Task: estimate the DFT-PBEsol result for sodium yttrium sulfide (NaYS2) in I41/amd.
Answer: lowest zone-center optical phonon frequency (negative if imaginary) 94.70 cm^-1, relative permittivity ε_r (electronic contribution, averaged over directions) 5.833, n_∞ (orientational average) 2.415 and Δn (n_e − n_o) -0.061

Task: estimate the rev-vdW-DF2 result for LiKTe in P63/mmc.
Answer: lowest zone-center optical phonon frequency (negative if imaginary) 53.68 cm^-1

Q: What does DFT-r2SCAN give for InAl4P3Se3 in Pmm2?
A: The lowest zone-center optical phonon frequency (negative if imaginary) is 51.36 cm^-1, the relative permittivity ε_r (electronic contribution, averaged over directions) is 6.586 and the n_∞ (orientational average) is 2.566.

Q: What does DFT-PBEsol give for vacancy-ordered double perovskite rubidium hexachlorotitanate?
A: The lowest zone-center optical phonon frequency (negative if imaginary) is 42.89 cm^-1.

Task: estimate the DFT-r2SCAN result for Ge4RuP4 in P1 (biaxial ε_∥ = -1.5%, (001) plane).
Answer: lowest zone-center optical phonon frequency (negative if imaginary) 141.0 cm^-1

Task: estimate the WC result for AlCa3N3 in P4/mmm.
Answer: lowest zone-center optical phonon frequency (negative if imaginary) 121.7 cm^-1

Task: estimate the DFT-r2SCAN result for Al2Ag2La in I4/mmm (6 GPa).
Answer: lowest zone-center optical phonon frequency (negative if imaginary) 72.29 cm^-1

Q: What does DFT-r2SCAN give for CaLa2TiO6 in R3 (remark: doubtful)?
A: The lowest zone-center optical phonon frequency (negative if imaginary) is 51.58 cm^-1, the relative permittivity ε_r (electronic contribution, averaged over directions) is 4.741, the n_∞ (orientational average) is 2.178 and the Δn (n_e − n_o) is -0.054.

Q: What does DFT-PBEsol give for B2NAs in P-4m2 (2.5 GPa)?
A: The lowest zone-center optical phonon frequency (negative if imaginary) is 304.5 cm^-1.

Q: What does DFT-PBEsol give for η-AuSn4 in Ccce (+1.6% uniaxial strain along [001])?
A: The lowest zone-center optical phonon frequency (negative if imaginary) is 29.92 cm^-1.

Task: estimate the DFT-r2SCAN result for La4O4TeS in Cmmm (biaxial ε_∥ = +0.8%, (100) plane).
Answer: lowest zone-center optical phonon frequency (negative if imaginary) 44.74 cm^-1, relative permittivity ε_r (electronic contribution, averaged over directions) 5.631 and n_∞ (orientational average) 2.373

Task: estimate the DFT-HSE06 result for Pt3Ba in R-3m.
Answer: lowest zone-center optical phonon frequency (negative if imaginary) 17.74 cm^-1

Q: What does PET-OMAD-S (machine-learned potential) give for La2PSe in R-3m?
A: The lowest zone-center optical phonon frequency (negative if imaginary) is 99.44 cm^-1.

Task: estimate the DFT-HSE06 result for ZnHg2Cd2S5 in R3m (under biaxial strain of +1.5% in the (0001) plane, other dimensions fixed).
Answer: lowest zone-center optical phonon frequency (negative if imaginary) 25.05 cm^-1

Task: estimate the DFT-r2SCAN result for ordered In0.2Al0.8N in R-3m (biaxial ε_∥ = -1.6%, (0001) plane).
Answer: lowest zone-center optical phonon frequency (negative if imaginary) 123.7 cm^-1, orientation-averaged phonon thermal conductivity at room temperature 24.45 W/m·K, κ_L (⊥ c, 300 K) 29.09 W/m·K, lattice thermal conductivity κ_L along c at room temperature 15.15 W/m·K and Tr(κ_L)/3 at room temperature with zero isotopic mass variance 24.48 W/m·K

Task: estimate the DFT-PBEsol result for InYO2S in P4mm.
Answer: lowest zone-center optical phonon frequency (negative if imaginary) 124.2 cm^-1, relative permittivity ε_r (electronic contribution, averaged over directions) 5.124, orientation-averaged phonon thermal conductivity at room temperature 11.18 W/m·K, κ_L (⊥ c, 300 K) 12.76 W/m·K, lattice thermal conductivity κ_L along c at room temperature 8.015 W/m·K and Tr(κ_L)/3 at room temperature with zero isotopic mass variance 11.21 W/m·K